Simulation summary

r²SCAN+rVV10 gives the (111) facet of vacancy-ordered double perovskite Rb2ZrCl6 (11.7 Å film) an electron affinity of 3.16 eV.
DFT (PBEsol) predicts that the (11-20) facet of BeZn2SeTe2 (P3m1) (10.2 Å film) has an electron affinity of 3.55 eV.
r2SCAN meta-GGA predicts that the (010) facet of TiVO4 (Imm2) (7.5 Å film) has an electron affinity of 4.63 eV.
DFT (PBEsol) gives the (010) facet of NdH2O2Cl (P21/m) (5.7 Å film) an electron affinity of 4.18 eV.
r²SCAN+D3(BJ)-ATM gives the (101) facet of scheelite-type LuVO4 (I41/a) (4.5 Å film) an electron affinity of 3.37 eV.
sX-LDA gives a (001) film of RbAgS3 (about 10 Å thick (on the ordered crystal's own axes)) an electron affinity of 3.18 eV.
HSEsol predicts that the (010) surface of LaNbO4 (Cmc21) (14.6 Å film) has an electron affinity of 2.81 eV.
HSEsol gives a sheet of TiCl2 (C2/m) (2 layers) an electron affinity of 4.24 eV.
DFT-LDA gives a sheet of SnPtSSe3 (Cm) (1 layer) (remark: doubtful) an electron affinity of 5.03 eV.
WC gives the (010) surface of TlF (Pmmn) (17.8 Å film) an electron affinity of 2.26 eV.
DFT-LDA gives the (100) facet of RbCl3 (P-1) (16.5 Å film) an electron affinity of 4.82 eV.
HISS predicts that the (010) surface of InAl2B2As5 (Cm) (3.8 Å film) has an electron affinity of 3.86 eV.